{"compound": "rutile VO₂ (100)", "space_group": "P4₂/mnm, No. 136", "system": "9.1 Å film", "method": "PET-OMat-S (machine-learned potential)", "surface energy [J/m2]": 1.02}